{"formula": "CeTi14Sn4TcO40", "sg": "P1", "xc": "r2SCAN", "net magnetic moment μ [μ_B/atom]": 0.00}
{"formula": "ordered Mg₀.₆Hg₀.₄Se", "sg": "I4̄m2", "xc": "r2SCAN+rVV10", "net magnetic moment μ [μ_B/atom]": 0.00}
{"formula": "WVNaRb₄O₄F₈", "sg": "Cm", "xc": "r2SCAN+rVV10", "net magnetic moment μ [μ_B/atom]": 0.00}
{"formula": "Zr₃TeO₈", "sg": "P1̄", "xc": "r2SCAN", "net magnetic moment μ [μ_B/atom]": 0.00}